Calculated properties

rearranged bare monoclinic HfO2(001) after adsorption of 5.7 HF/nm², 1.05 nm² surface cell
functional: r2SCAN+rVV10
remark: a rebuilt layer, which a real surface needn't reach
N_broken (back bonds, per cell): 2